Simulation summary

When a neutral Pt vacancy (site 3 of 4) in Pt9ZnSn2 [P4/mmm] (24-atom cell) is calculated with PBEsol (remark: doubtful: the average over energy may be far from the value at the Fermi level itself, and can even change the other way), the density of states N(E) averaged over approximately E_F ± 0.4 eV is 0.577 states/eV per atom.
When a (0001)-oriented surface of MnAu3 [P63/mmc] (7.0 Å thick film) is calculated with optPBE-vdW (remark: not the ground state; doubtful), the density of states N(E) averaged over approximately E_F ± 0.2 eV is 0.457 states/eV per atom and the spin polarization near the Fermi level is -32.93 %.
We ran PET-OMAD-S (machine-learned potential) on lead at the silver position (Pb_Ag) in 2H-AgAlO2 (1/8 substitution) and found that its ΔE_sub is 0.38 eV.
When cadmium at the indium position (Cd_In) in ordered Sc0.6In0.2Ga0.2N [Imm2] (1/5 substitution) is calculated with r2SCAN, the cell parameter a is 3.165 angstrom, the lattice parameter b is 4.523 angstrom, the c-axis length is 15.80 angstrom, the average distance from the impurity site to the 6 nearest atoms is 2.373 angstrom and the lattice volume change on a per-atom basis is 0.240 %.
We ran PBEsol on niobium at the magnesium position (Nb_Mg) in MgVO3 [Cmcm] (1/6 substitution) and found that its total magnetic moment per cell is 9 Bohr magnetons and its maximum spin magnetic moment on a single atom is 1.472 Bohr magnetons.
When neutral antisite rhodium on the gallium sublattice (Rh_Ga) (next to 4 Ga, 8 Rh and 2 Sc) in ScRh4Ga3 [Pmmm] (32-atom supercell) is calculated with PBEsol, the density of states N(E) averaged over approximately E_F ± 0.4 eV is 0.402 states/eV per atom.
We ran SevenNet-l3i5 (machine-learned potential) on the (100) surface of ReGa3 [P42/mnm] (16.2 Å film) and found that its specific surface energy is 1.34 J/m2.
When phosphorus at the nitrogen position (P_N) in YZr4N4 [I4/m] (1/16 substitution) is calculated with HSE06, the density of states N(E) averaged over approximately E_F ± 0.4 eV is 0.278 states/eV per atom.
We ran r2SCAN+rVV10 on a (11-20)-oriented surface of SrNiH6 [R-3m] (7.0 Å thick film) and found that its theoretical electronic band gap is 2.22 eV.
We ran r2SCAN on a neutral missing aluminum atom (V_Al) (next to 6 Al, 2 Pt, 2 Rh and 4 Ru) in RuRhPtAl3 [Amm2] (24-atom supercell) and found that its density of states N(E) averaged over approximately E_F ± 0.4 eV is 0.236 states/eV per atom.
We ran HSE06 on a (100)-oriented surface of ordered CdS0.5Te0.5 [Pmn21] (13.1 Å thick film) and found that its mean nearest-neighbour (NN) spacing is 2.586 angstrom, its slab thickness between the outermost nuclei is 11.83 angstrom and its shortest interatomic distance d_min is 2.472 angstrom.
We ran WC on the (100) surface of YPtAg2 [I4/mmm] (6.0 Å film) and found that its density of states N(E) averaged over approximately E_F ± 0.2 eV is 0.585 states/eV per atom.
When the (110) surface of Hf2NbGa [P4/mmm] (4.9 Å film) is calculated with r2SCAN, the work function Φ is 4.33 eV.
We ran r2SCAN on PdCu8 [I4/mmm] and found that its cell volume per atom is 11.9 Å³ per atom.
When Sc3Ti3Zn7 [R3m] is calculated with PBEsol, the density ρ is 5.825 g/cc, the mean nearest-neighbour (NN) spacing is 2.654 angstrom, the cell parameter a is 5.075 angstrom, the c-axis length is 28.23 angstrom, the average nearest-neighbor distance around Sc (CN = 14) is 3.018 angstrom and the average nearest-neighbor distance around Ti (CN = 14) is 3.007 angstrom.
We ran r2SCAN on neutral antisite tin on the tantalum sublattice (Sn_Ta) in Ti3TaSn2 [P-3m1] (54-atom supercell) and found that its density of states N(E) averaged over approximately E_F ± 0.4 eV is 0.777 states/eV per atom.
We ran r2SCAN on a neutral interstitial nitrogen atom (N_i) in Mo3MnGa2C2 [P3m1] (32-atom supercell) and found that its density of states N(E) averaged over approximately E_F ± 0.4 eV is 0.481 states/eV per atom, its spin polarization near the Fermi level is -7.09 %, its total magnetic moment per cell is 9.171 Bohr magnetons and its maximum spin magnetic moment on a single atom is 2.941 Bohr magnetons.
When a (100)-oriented surface of PtAg3 [I4/mmm] (8.1 Å thick film) is calculated with HSE06 (remark: doubtful: it includes the strain energy of another functional's geometry), the specific surface energy is 1.06 J/m2.
When sulfur at the phosphorus position (S_P) in TiPt5P [P4/mmm] (1/4 substitution) is calculated with PET-OMat-S (machine-learned potential), the ΔE_sub is 1.96 eV.
When neutral antisite strontium on the calcium sublattice (Sr_Ca) in ordered Sr0.5Ca0.5Ga2 [F-43m] (48-atom supercell, elemental reference states) is calculated with r2SCAN, the E_f is 0.08 eV.
We ran HSEsol on BaCaSnAs2 [Cmc21] and found that its theoretical electronic band gap is 0.97 eV.
We ran PBEsol on BaCuSb [P63/mmc] and found that its theoretical electronic band gap is 0.00 eV.
When a (110)-oriented surface of FeCo2Pt3Ni2 [P4mm] (5.7 Å thick film) is calculated with r2SCAN, the magnetic moment per atom is 1.27 Bohr magnetons per atom.
When a (001)-oriented surface of Y3Zn2Si4 [C2/m] (15.7 Å thick film) is calculated with optB88-vdW, the density of states N(E) averaged over approximately E_F ± 0.2 eV is 0.364 states/eV per atom.